Within GFN1-xTB (tight binding), C3 Ge1 [P-4m2, #115] (remark: doubtful: the cell and its end members may not have kept one structure) is found to have an enthalpy of mixing ΔH$_{mix}$ with respect to pure Fd-3m carbon and Fd-3m germanium of 1199 meV/atom. Within PBEsol, Al1 Ga2 P3 [Cc, #9] is found to have a mean atomic volume of 20 Å^3/atom. The (110) surface of bct Sn [I4/mmm] (10.0 Å film) was studied in PBE, where its near-Fermi-level density of states (DOS, window half-width ≈ 0.2 eV) equals 0.517 states/eV per atom. Within r²SCAN+D3(BJ), a two-dimensional crystal of ordered Zr$_{0.5}$Ti$_{0.5}$Se$_2$ [P2/m, #10] (N = 3 layers) (remark: doubtful) is found to have a near-Fermi-level density of states (DOS, window half-width ≈ 0.2 eV) of 0.111 states/eV per atom. Within PBE+D3(BJ), an I-for-Se substitution (ISe) (site 3 of 4) in ordered Hf$_{0.75}$Zr$_{0.25}$Se$_2$ [P-3m1, #164] (sublattice concentration 1/24) is found to have an energy of substitution of 0.3 eV. Within PBE, Nb1 Si4 Ti3 [Pmmm, #47] is found to have a cell length a of 3.590 angstrom, a cell parameter along the b axis of 4.388 angstrom and a c lattice constant of 7.591 angstrom. A Ga-for-Cd substitution (GaCd) in Cd1 Mg1 O5 Zn3 [R3m, #160] (sublattice concentration 1/4) was studied in PBE, where its energy of substitution equals -1.8 eV. Measurements on Cu2Sb (P4/nmm) find a formation enthalpy of -2.75 kcal/mol. Within PBE, Cu2Sb [P4/nmm] is found to have a heat of formation of 0.0 eV per atom. A Ge-for-Sb substitution (GeSb) in ordered AlSb$_{0.75}$P$_{0.25}$ [P-43m, #215] (sublattice concentration 1/12) was studied in PBE (remark: doubtful), where its total spin moment m$_s$ of the cell equals 0.198 Bohr magnetons and its largest local magnetic moment (spin contribution) equals 0.025 Bohr magnetons. In the lab, Si0.5Ge0.5 (alloy, amorphous) shows an optical gap of 1.45 eV (film, hydrogenated a-Si,Ge:H, about 50 at.% Ge, glow discharge, Tauc plot). zinc-blende Si$_{0.5}$Ge$_{0.5}$ was studied in rSCAN, where its calculated width of the largest electronic gap close to E$_F$ equals 0.778 eV and its calculated HOMO-LUMO gap equals 0.778 eV. A (11-20)-cut slab of N2 Sc1 Y1 (about 8 Å thick, with bismuth in place of the outermost scandium) was studied in PBE, where its conduction band minimum below the vacuum level equals 1.8 eV. Within SevenNet-0 (machine-learned potential), neutral O in an interstitial position (O$_{\mathrm{i}}$) in N1 Ti1 [Immm, #71] (+1% biaxial (110) strain, 32-atom supercell, N-rich conditions) is found to have a formation energy E$_f$ of 1.2 eV. Within PBE+D3(BJ), an Al-for-Te substitution (AlTe) (3-fold site) in Br2 O11 Te6 [Cmcm, #63] (sublattice concentration 1/12) is found to have an energy of substitution of -2.1 eV. Within PBE+D3(BJ), a two-dimensional crystal of Sb2 Te3 [Pnma, #62] (1 layer thick) is found to have a cleaving energy of 0.5 J m⁻². A two-dimensional crystal of Mo1 Nb3 S8 [R3m, #160] (N = 2 layers) was studied in PBE+D3(BJ), where its near-Fermi-level density of states (DOS, window half-width ≈ 0.2 eV) equals 0.653 states/eV per atom. Within rev-vdW-DF2, a neutral native Se interstitial (Se$_{\mathrm{i}}$) in Pd1 Se2 [Pbca, #61] (supercell of 24 atoms, under selenium-rich conditions) (remark: doubtful: it includes the strain energy of another functional's geometry) is found to have a formation energy E$_f$ of 3.7 eV.